{"formula": "Sc8Bi3AsTe4", "sg": "R-3m, rhombohedral", "case": "point defect S_Te (site 1 of 2), substituted fraction x = 1/8", "xc": "PET-MAD-S 1.6 (machine-learned potential)", "substitutional energy [eV]": -0.4}
{"formula": "Hf2C(1 1 0) slab", "sg": "Fd-3m, cubic", "case": "8.1 Å slab", "xc": "DFT-PBEsol", "computed E_gap [eV]": 0.0}
{"formula": "Pt3B2", "sg": "R-3c, rhombohedral", "xc": "DFT-PBEsol", "heat of formation [eV/atom]": -0.2}
{"formula": "CrIr2", "sg": "Cmcm", "case": "(001) surface, 4.2 Å film", "xc": "DFT-r2SCAN", "density of states N(E) averaged over approximately E_F ± 0.2 eV [states/eV per atom]": 1.244}